DFT results

| Crystal | Space group | Method | Result | measured |
|---|---|---|---|---|
| Mo3CrC3 | P6_3/mmc | r2SCAN | density ρ 8.31 g/cc; E_compound − E_competing phases 314 meV/atom; energy of cohesion 6.00 eV/atom; total DOS at the Fermi energy 0.68 per eV per atom | - |
| Na2ZnSnO4 | I-42m | r2SCAN | density ρ 4.26 g/cc; E_compound − E_competing phases 169 meV/atom; energy of cohesion 3.95 eV/atom | - |
| PdGa2Se4 | Pnnm | r²SCAN+rVV10 | density ρ 5.63 g/cc; E_compound − E_competing phases 0 meV/atom; energy of cohesion 3.65 eV/atom | - |
| PCl5 | P4/nmm | r²SCAN+rVV10 | density ρ 2.16 g/cc; E_compound − E_competing phases 31 meV/atom; energy of cohesion 2.48 eV/atom | PCl5 (tetragonal, P4/n): density 2.12 g/cm³ |
| CuMgNiCoSe4 | P21/m | r²SCAN+rVV10 | density ρ 5.70 g/cc; E_compound − E_competing phases 78 meV/atom; energy of cohesion 3.88 eV/atom; total DOS at the Fermi energy 0.37 per eV per atom | - |
| TaV2O6 | Pc | r²SCAN+U | density ρ 6.57 g/cc; E_compound − E_competing phases 6 meV/atom | - |
| Sn2GeAs4 | I-4 | r²SCAN+rVV10 | density ρ 5.58 g/cc; E_compound − E_competing phases 37 meV/atom; energy of cohesion 3.36 eV/atom | - |
| YSbSe4 | P2_1/m | r²SCAN+rVV10 | density ρ 5.56 g/cc; E_compound − E_competing phases 26 meV/atom; energy of cohesion 4.01 eV/atom | - |